{"formula": "gas-phase ion-pair formation e⁻ + Si(OH)(OEt) → Si(OH)⁺ + OEt⁻ + e⁻", "xc": "ωB97M-V//ωB97X-D3(BJ)", "remark": "not checked against measurements", "thermochemical onset at 0 K [eV]": 9.69}